According to r2SCAN+rVV10, Cs₂TcBr₅F in No. 107 has an electron effective mass of 20.00 electron masses. According to r2SCAN, BaBe2(AsO4)2 in P-3m1 has an electron effective mass of 0.54 electron masses. At the r2SCAN+rVV10 level, Sr₂Mg₂Sb₃ in No. 12 shows an electron effective mass of 0.50 electron masses. According to r2SCAN+rVV10, LiInCl₂ in No. 46 has an electron effective mass of 1.10 electron masses.